Simulation summary

| Compound | Symmetry | Functional | Result |
|---|---|---|---|
| CsReO₂Cl₄ | P2₁/c | r²SCAN | electron DOS effective mass 20 m_e; NC (300 K) 2.3e+21 per cm³; splitting between the lowest and second-lowest conduction bands 0.00 eV; mh* 12 m_e; hole density-of-states effective mass 11 m_e; valence-band effective DOS at 300 K 8.7e+20 per cm³ |
| Ti₄TaNb | P1̄ | r²SCAN | abs(CQ) for Nb 52.3 MHz; highest ν_NQR(Nb) 8.51 MHz |
| InVCl2F | P4/mmm | r2SCAN+U | cell volume per atom 21.1 Å³/atom |
| C₁₁H₁₃ClN₂O | P1̄ | r2SCAN+rVV10 shifted to the HSE06 gap | long-wavelength limit of the optical refractive index n∞ 1.78; optical dielectric constant 3.18; index of refraction at 589 nm 1.84; birefringence Δn at long wavelengths 0.420; double refraction for 589 nm light 0.497; Vd 18 |
| LaPd9Sn2 | P4/mmm | r²SCAN | resistivity–mean free path product along the worst axis 43.7 ×10⁻¹⁶ Ω m² |
| Ti6Mn5Fe | Immm | r²SCAN | cell volume per atom 13.8 Å³/atom |
| YScSbSe | R3m | r2SCAN+rVV10 | σ_abs/V for a small spherical nanoparticle in water at λ = 400–700 nm 16 μm²/μm³; σ_abs/V for a small spherical nanoparticle in water at λ = 700–1350 nm 6.1 μm²/μm³ |
| NaWBr6 | C2/c | r2SCAN+U+rVV10 | cell volume per atom 30.1 Å³/atom |